* clean monoclinic HfO2(001) surface, F atom (bonded to B, and to Hf of the surface; F-B 1.57 Å, F-surface Hf 2.08 Å) of intact adsorbed BF3, surface concentration Γ = 0.95 nm⁻²: PBEsol ΔSCF on r2SCAN+rVV10 geometries (remark: its lab check passed, but had no case like this; the surface is metastable, as it has a lower form; partly dissociated, with a bond stretched by over 18%; at best metastable, as a reacted form is lower; a bond of the surface opens) binding energy E_b of the fluorine 1s level with respect to the vacuum level of the surface without adsorbates (calibrated to one measured line) 692.46 eV